DFT results

| Crystal | Symmetry | System | Method | Remark | Mean electron mass [electron masses] | lab value |
|---|---|---|---|---|---|---|
| ordered In0.5Al0.5N | R-3m | - | LDA | - | 0.33 | - |
| yttrium thiophosphate | I-4 | - | PBEsol | - | 1.45 | - |
| B1 strontium sulfide | - | - | rev-vdW-DF2 | - | 0.41 | - |
| ScAl2N3 | P3m1 | +3% uniaxial strain along [0001] | PBE+D2 | - | 1.39 | - |
| rock-salt strontium oxide | - | - | LDA | - | 0.50 | electron mass 0.77 m_e (polaron, Hall mobility) |
| NaLi5Sb2 | P3m1 | - | revPBE | - | 0.32 | - |
| rhombohedral germanium telluride | - | at 1 GPa | PBEsol | doubtful: the gap is so narrow that the bands may be inverted | 0.07 | - |
| B1 sodium iodide | - | at 1 GPa | PBE | - | 0.27 | - |
| half-Heusler LiMgAs | - | at 10 GPa | LDA | - | 0.30 | - |
| NaN3 | R-3m | started as R-3m | WC | - | 1.48 | - |
| carbon | Fd-3m | under biaxial strain of +2% in the (001) plane, other dimensions fixed | GLLB-SC | - | 0.39 | unstrained C (diamond, Fd-3m): electron mass 0.386 m_e (single crystal, conductivity, time-resolved cyclotron resonance) |
| ZnO | F-43m | +1.2% uniaxial strain along [110] | PBE+D3(BJ) | - | 0.12 | unstrained ZnO (P63mc): electron mass 0.28 m_e (density-of-states) |
| KAs4O6Cl | P6/mmm | - | MS2 | - | 0.38 | - |
| Al3P2Sb | I-4m2 | -0.8% biaxial strain in the (001) plane | PBEsol | - | 0.34 | - |
| zinc-blende gallium phosphide | - | - | PBE | - | 0.31 | electron mass 0.25 m_e (n-type, cyclotron mass, B along [100], pulsed-field cyclotron resonance) |
| 2H-tin disulfide | P-3m1 | +1% biaxial strain parallel to (0001) | PBE+D3(BJ) | - | 0.39 | - |
| rutile SnO2 | P42/mnm | at 8 GPa | PBE | - | 0.20 | SnO2 (P42/mnm) at ambient pressure: electron mass 0.3 m_e (density-of-states) |
| zinc-blende BeS | F-43m | +2.4% uniaxial strain along [111] | PBEsol | - | 0.36 | - |
| fluorite CdF2 | Fm-3m | at 5 GPa | PBE+SOC | - | 0.39 | CdF2 (Fm-3m) at ambient pressure: electron mass 0.4 m_e |
| InB3N4 | P-43m | - | GFN1-xTB (tight binding) | - | 0.65 | - |
| magnesium germanium nitride | I-42d | - | LDA | - | 0.25 | - |
| silicon carbide | P3m1 | at 7.5 GPa | GFN1-xTB (tight binding) | - | 0.59 | SiC (α, wurtzite, P63mc) at ambient pressure: electron mass 0.6 m_e |
| β-HGaO2 | Pmn21 | - | PBEsol | - | 0.29 | - |
| GaB2N2P | P3m1 | - | PBE | - | 0.42 | - |